Calculated properties

Crystal & Space group & Method & Remark & Formation energy [eV per atom] \\
\hline
Hf2TiPd2Ni2Sb4 & Pm & DFT-HSE06 & doubtful: it includes the strain energy of another functional's geometry & -0.69 \\